r²SCAN with HSE06 band edges run on ZnInGaO₄ [R3m, rhombohedral], substitutional Ce on the Zn site (Ce_Zn) (remark: a further charge may be stable; not checked against measurements) finished: upper limit of the stable charge-state range = 2 e, minimum stable charge q_min = 1 e